{"formula": "wurtzite gallium nitride", "case": "point defect Ir_Ga, charge +1, spin 1/2, about Cs symmetry, nucleus: Ga with 4 N at 1.94 to 1.99 Å, 3.25 Å from the atom with the most spin, mean of 2 alike", "xc": "HSE06", "remark": "the isotropic part lacks core polarization", "A_iso(⁶⁹Ga) [MHz]": 43.4, "axial hyperfine coupling constant b of ⁶⁹Ga (with A∥ = a + 2b) [MHz]": 2.91}